DFT results

We ran ωB97M-V//r2SCAN+rVV10 on GaN(0001) with three F for every four top Ga atoms and adsorbed H<sub>2</sub>O (undissociated, 0.95 molecules/nm²) (remark: not checked against measurements; the slab has an unscreened polarization field; a bond of the surface opens) and found that its E<sub>ads</sub> (negative for stable adsorption) is -1.85 eV.

When AlCl3 on Si0.5Ge0.5(100)-(2×1):H, one H on every dimer atom (molecular adsorption, coverage 0.82 nm⁻²) is calculated with RPA@PBEsol//r2SCAN+rVV10 (remark: not checked against measurements; one random arrangement of the alloy; counts from the monomer, though the vapour can be largely dimers), the E<sub>ads</sub> (negative for stable adsorption) is -0.68 eV.

We ran HSE06-D3//r2SCAN+rVV10 on Ni(EtCp)2 adsorbed on α-cristobalite SiO2(101) with 4.9 single silanols per nm² (undissociated, 0.61 molecules/nm²) (remark: the same calculation in r2SCAN+rVV10 missed its lab check) and found that its E<sub>ads</sub> (negative for stable adsorption) is -0.97 eV.

When InCl<sub>3</sub>(ads) on surface-fluorinated α-phase Al<sub>2</sub>O<sub>3</sub>(0001) with 15.3 bridging F per 100 Å² (undissociated, 0.73 molecules/nm²) is calculated with RPBE-D3//r2SCAN+rVV10 (remark: not checked against measurements; counts from the monomer, though the vapour can be largely dimers), the E<sub>ads</sub> (negative for stable adsorption) is -0.40 eV.

When SF6 adsorbed on AlN(0001), with NH2 on three in four of the top Al atoms and NH3 on the rest (coverage 1.00 per nm², intact) is calculated with rev-vdW-DF2//r2SCAN+rVV10 (remark: not checked against measurements; the slab has an unscreened polarization field), the E<sub>ads</sub> (negative for stable adsorption) is -0.19 eV.

When CH3CHCH2 adsorbed on Rh(111) precovered with 9.9 CO per nm² (1.01 nm² cell) is calculated with RPBE//rev-vdW-DF2 (remark: the same calculation in rev-vdW-DF2 missed its lab check on clean surfaces), the adsorption energy (negative values indicate binding) is 1.64 eV and the E<sub>ads</sub> − E<sub>ads</sub>(clean surface), positive if weaker is 1.93 eV.

We ran HSE06-D3//r2SCAN+rVV10 on CoCp2 adsorbed on Si(111), with one H on each top Si atom (undissociated, 0.87 molecules/nm²) (remark: not checked against measurements; the gap nearly closes, so it's sensitive to the cell and method) and found that its E<sub>ads</sub> (negative for stable adsorption) is -0.47 eV.

We ran RPA+rSE@PBEsol//r2SCAN+rVV10 on InMe3 adsorbed on hydroxylated anatase TiO2(001), with 4.7 terminal OH per nm² (undissociated, 0.78 molecules/nm²) (remark: not checked against measurements; the real surface's reconstruction is left out) and found that its E<sub>ads</sub> (negative for stable adsorption) is -0.96 eV.

When SiH<sub>4</sub> adsorbed on the clean, buckled-dimer Ge(100)-p(2×2) surface (undissociated, 0.78 molecules/nm²) is calculated with r2SCAN+rVV10 (remark: this method missed its lab check), the E<sub>ads</sub> (negative for stable adsorption) is -0.37 eV.

When Si(nPr)(OMe)3 adsorbed on TiN(111), with a full layer of O in the places of the next N, and H on one O in three (undissociated, 0.62 molecules/nm²) is calculated with r2SCAN+rVV10 (remark: not checked against measurements; an idealized termination), the E<sub>ads</sub> (negative for stable adsorption) is -1.21 eV.

When MeSO3H adsorbed on bare Cu(111) (undissociated, 1.14 molecules/nm²) is calculated with vdW-DF2 (remark: the same calculation in r2SCAN+rVV10 missed its lab check), the E<sub>ads</sub> (negative for stable adsorption) is -0.41 eV.

We ran r2SCAN+rVV10 on adsorbed HF on bare Ru(10-10) (undissociated, 1.09 molecules/nm²) (remark: this method missed its lab check) and found that its E<sub>ads</sub> (negative for stable adsorption) is -0.48 eV.

When Al(CH<sub>3</sub>CH(CH<sub>2</sub>)CH<sub>3</sub>)2F(ads) on aluminum/nickel-terminated NiAl(110) is calculated with rev-vdW-DF2 (remark: this method missed its lab check), the adsorption energy (negative values indicate binding) is -1.73 eV and the formation energy relative to Al(s), CH<sub>4</sub>(g), HF(g) and H<sub>2</sub>(g) is 2.06 eV.

When HCOOH on the (110) surface of tungsten is calculated with r2SCAN+rVV10//rev-vdW-DF2 (remark: the same calculation in rev-vdW-DF2 missed its lab check), the adsorption energy (negative values indicate binding) is -2.12 eV and the reaction energy to form it from the gases H<sub>2</sub>O, CH<sub>4</sub> and H<sub>2</sub> is 0.14 eV.

We ran ωB97M-V//r2SCAN+rVV10 on RuCpEt(CO)2 adsorbed on bare monoclinic WO3(001) (undissociated, 0.92 molecules/nm²) (remark: not checked against measurements) and found that its E<sub>ads</sub> (negative for stable adsorption) is -1.01 eV.

We ran HSE06-D3//r2SCAN+rVV10 on clean monoclinic ZrO<sub>2</sub>(-111) substrate after N<sub>2</sub>O adsorption (undissociated, 0.75 molecules/nm²) and found that its E<sub>ads</sub> (negative for stable adsorption) is -0.51 eV.